* MoSSe (space group Pnnm), sheet, 2 layers: DFT-LDA directional harmonic mean hole mass ⟨1/m$_h$*⟩⁻¹ 1.410 m₀
* hexagonal Ti$_2$ZnAl$_3$ (space group P6$_3$/mmc), (10$\bar{1}$0) facet, thickness t = 8.9 Å: r2SCAN meta-GGA work function φ 4.19 eV
* Ca3RhIn3Ge2 (space group P-62m): DFT (PBEsol) volume 22.2 A^3/atom
* BaCd, (110) surface slab, thickness: approx. 9 Å: r2SCAN meta-GGA electronic density of states near the Fermi level (within about 0.2 eV) 0.931 states/eV per atom